Calculated properties

At the r2SCAN+rVV10 level, ZrTaTe₄ (space group C2/m, no. 12) shows a Zr 4d orbital occupancy per atom of 3.0, a Zr 4d-band center vs. EF (occupied states) of -2.88 eV, a Ta 5d orbital occupancy per atom of 3.9, a Ta 5d-band center vs. EF (occupied states) of -2.94 eV, a Te 5s orbital occupancy per atom of 1.8 and a Te 5s-band center vs. EF (occupied states) of -11.50 eV. According to DFT (r2SCAN), Nb₃P₆TeO₂₄ (space group R3, no. 146) has a basal-plane hole effective mass of 20 m_0 and a mh* (∥ c) of 8.1 m_0. At the r2SCAN+rVV10 level, haidingerite (CaHAsO₄·H₂O) shows an effective electron mass in the b direction of 0.51 m_0, an electron effective mass along c of 0.52 m_0 and an electron effective mass along [100] of 0.52 m_0. At the r2SCAN+rVV10 level, Cs₆PbBr₈ (space group R3̄, no. 148) shows an energy above hull (E_hull) of 31 meV atom⁻¹, a cohesive energy (E_coh) of 3.15 eV/atom, a density of 4.23 g cm⁻³ and a formation energy with SOC of -1.819 eV/atom. According to DFT (r2SCAN), Zr₄ZnGeC₂ (space group P6̄m2, no. 187) has a plasma frequency ωp of 3.43 eV, a square root of the mean-square Fermi velocity of 3.87 ×10⁵ m/s, a resistivity–mean free path product (ρλ) of 19.3 ×10⁻¹⁶ Ω m², a smallest principal plasma frequency of 1.21 eV, a largest principal plasma frequency of 4.11 eV and a ρλ product along the best axis of 13.9 ×10⁻¹⁶ Ω m². At the r2SCAN + SOC level, C₇H₁₅F₆N₂O₂P (space group P2₁, no. 4) shows a valence-band spin splitting of 0.00 meV and an energy separation of the spin-split conduction bands of 0.00 meV. According to DFT (r2SCAN), FeIr3 (space group P63/mmc) has a mean Bader atomic volume of iron of 9.0 Å^3 and a mean Bader atomic volume of iridium of 15.4 Å^3. At the DFT (r2SCAN) level, α-AgCuPO₄ shows a largest magnetic moment from the spin density integrated over an atomic sphere of 0.69 μB and an energy by which the best altermagnetic configuration is favored over the best non-altermagnetic one of -14 meV per magnetic atom. At the DFT (r2SCAN) level, Ag5Sb4 (space group I4/mmm) shows a mean Bader atomic volume of silver of 18.8 Å^3 and a mean Bader atomic volume of antimony of 25.9 Å^3. According to r2SCAN+rVV10, C₁₅H₁₃ClN₂O₂ (space group Cc, no. 9) has a formation energy from the elements of -0.13 eV/atom. At the DFT (r2SCAN) level, BaCaPt₂Sn₂ (space group P3̄m1, no. 164) shows a worst-axis resistivity scaling figure of merit ρ0 × λ of 64.6 ×10⁻¹⁶ Ω m². According to DFT (r2SCAN), WMn₂Ni₉ (space group P4/mmm, no. 123) has a Vzz at the W nucleus of 2.13 ×10²¹ V/m², a ηQ(W) of 0.00, a Vzz at the Mn nucleus of 0.14 ×10²¹ V/m², a ηQ(Mn) of 0.00, a magnitude of the Mn quadrupole coupling constant of 1.10 MHz and a highest pure quadrupole resonance frequency of manganese of 0.330 MHz. At the r2SCAN+rVV10 level, C₁₀H₁₅Cl₂N₃Zn (space group P1̄, no. 2) shows a Vzz at the Zn nucleus of 2.62 ×10²¹ V/m², a ηQ(Zn) of 0.75, a magnitude of the Zn quadrupole coupling constant of 7.74 MHz and a highest pure quadrupole resonance frequency of zinc of 2.13 MHz. According to r2SCAN+rVV10, Ca₉Bi₃N₂ (space group P3̄m1, no. 164) has a Bi 6s orbital occupancy per atom of 1.8, a Bi 6s-band center vs. EF (occupied states) of -11.88 eV, a Bi 6p orbital occupancy per atom of 4.9, a Bi 6p-band center vs. EF (occupied states) of -3.41 eV, a N 2p orbital occupancy per atom of 4.9 and a N 2p-band center vs. EF (occupied states) of -3.54 eV. At the DFT (r2SCAN) level, Na₃Cd₂AuO₆ (space group C2/m, no. 12) shows an average electron effective mass of 2.00 m_0. At the DFT (r2SCAN) level, Nb₃CuAl₃Si₂ (space group P6̄2m, no. 189) shows a cell volume per atom of 14.8 A^3/atom. At the r2SCAN+rVV10 level, HfVTe₄ (space group C2/m, no. 12) shows a first-neighbor distance r(V–Te) of 2.76 Å and a first-neighbor distance r(Hf–Te) of 2.84 Å. According to DFT (r2SCAN), PuB₂C (space group R3̄m, no. 166) has an elastic tensor component C11 of 420 GPa, an elastic tensor component C12 of 74.0 GPa, an elastic tensor component C13 of 60.5 GPa, an elastic tensor component C33 of 252 GPa, an elastic tensor component C44 of 89.7 GPa and an elastic tensor component C14 of 0.6 GPa. At the hybrid DFT (HSE06) level, GaSbI (space group C2/m, no. 12) shows a calculated band gap of 1.17 eV. At the hybrid DFT (HSE06) level, FeGa₂Se₃S (space group P1, no. 1) shows a calculated band gap of 2.64 eV. According to DFT (r2SCAN), Y₂Ag₂Se₃S (space group Cm, no. 8) has an elastic tensor component C46 of -1.2 GPa. At the r2SCAN+rVV10 shifted to the HSE06 gap level, RbNd₂CuSeS₃ (space group Cmcm, no. 63) shows a refractive index along the a axis at 589 nm of 2.60, a n (E ∥ b, λ = 589 nm) of 2.49 and a refractive index at 589 nm for light polarized along c of 2.75. According to r2SCAN shifted to the HSE06 gap, LiTaCoGa (space group F4̄3m, no. 216) has an α_direct at λ = 589 nm of 7.1 per μm and an ideal solar cell efficiency η (thickness L = 0.5 μm, direct absorption) of 16.5 %. According to DFT (r2SCAN), GdGa₂ (space group P6/mmm, no. 191) has an interband contribution to ε2 at 0.5 eV of 26, an interband contribution to ε2 at 0.75 eV of 15, an interband contribution to ε2 at 1 eV of 10, an interband contribution to ε2 at 1.25 eV of 13, an interband contribution to ε2 at 1.5 eV of 24 and an interband contribution to ε2 at 2 eV of 13. At the DFT (r2SCAN) level, Ta₂NbMo₃ (space group P4/mmm, no. 123) shows an optical reflectivity R at 450 nm of 52 %, an optical reflectivity R at 550 nm of 51 %, an optical reflectivity R at 633 nm of 55 % and an optical reflectivity R at 650 nm of 57 %. At the DFT (r2SCAN) level, Ta₃Nb₂W₃ (space group Immm, no. 71) shows a first-neighbor distance r(Ta–W) of 2.77 Å and a first-neighbor distance r(Nb–W) of 2.78 Å. At the DFT (r2SCAN) level, Zr₄C₂As (space group Cmcm, no. 63) shows a cell volume per atom of 16.3 A^3/atom. According to r2SCAN+rVV10, AuP₁₀ (space group P1̄, no. 2) has an average electron effective mass of 0.78 m_0. At the r2SCAN+rVV10 level, Tl₃NdSm₂S₆ (space group C2/m, no. 12) (remark: 4f levels left out) shows a calculated band gap of 1.76 eV. According to r2SCAN+U, CuZnAuO₄ (space group Imma, no. 74) has a mean Bader atomic volume of copper of 10.0 Å^3, a mean Bader atomic volume of zinc of 11.1 Å^3, a mean Bader atomic volume of gold of 16.7 Å^3 and a mean Bader atomic volume of oxygen of 13.1 Å^3. At the r2SCAN+rVV10 level, SnBi (space group Imm2, no. 44) shows a bare Drude plasma energy of 8.64 eV, a lowest bare plasma energy over all polarisations of 8.41 eV, a lowest plasmon energy of 14.16 eV, a −ε1/ε2 at 633 nm of 2.1, an opaque-surface solar absorptance α_sol of 14 % and a visible light transmittance of a 10 nm film of 20 %. At the DFT (r2SCAN) level, SrAu6Sn2 (space group P4/mmm) shows a worst-axis resistivity scaling figure of merit ρ0 × λ of 22.8 ×10⁻¹⁶ Ω m².